Simulation summary

PdRuFe4 in Cmme, 2 + 2 superlattice by GGA-PBE -> mean bond length at the Pd site for 14-fold coordination 2.783 Å